Calculated properties

Formula, Symmetry, Functional, Remark, me* [m_0]
LuAs2O4Cl, "P4/mmm, tetragonal", PBEsol+D3, -, 0.25
MgCuGaSe3, Cm, r2SCAN, -, 0.13
Li2ScGaS4, "I-4, tetragonal", HSE06, -, 0.75
CsPbSb, "P63mc, hexagonal", AM05, -, 0.32
HgPb2Br4, "C2/m, monoclinic", vdW-DF3-opt2, -, 0.21
Cs3RbN6Cl2, "P4, tetragonal", SCAN+rVV10, -, 0.75
K3Cu3Sb2, "R-3m, rhombohedral", LDA, doubtful, 0.30
Hf2TiSiC4, P3m1, HLE17, -, 0.60
In5Al2P4As3, R3m, r2SCAN, -, 0.09
half-Heusler HfIrSb, F-43m, LDA, -, 0.22
In2Al3P4As, "R3m, rhombohedral", r2SCAN, -, 0.36
BiGaSO6, "P312, trigonal", HLE17, -, 0.78